{"formula": "Ba6PdAg", "sg": "P-31c", "case": "(10-10) surface plane, top layer half a layer of Ba4Pd2, then Ba4Ag", "xc": "r²SCAN", "E_vac − E_F [eV]": 2.4}
{"formula": "Mn3Pd7", "sg": "C2/m", "case": "(001) surface, ending in Mn over Pd and Pd and, on the other side, ending in Pd over Pd and Pd", "xc": "r²SCAN", "mean surface energy γ [J/m²]": 1.79, "average isotropic surface stress (positive = tensile) [N/m]": 1.1}
{"formula": "La2IrO5", "sg": "I4/m", "case": "(210) surface plane, top layer LaO, then IrO3", "xc": "r²SCAN", "E_vac − E_F [eV]": 4.0}
{"formula": "SrAg2MnV2O8", "sg": "C2/c", "xc": "r2SCAN+U", "E_form [eV per atom]": -2.1}